DFT (LDA) predicts that SiS₂ [P2₁/c] (remark: doubtful: it includes the strain energy of another functional's geometry) has an energy relative to the Ibam structure of -14.99 meV/atom.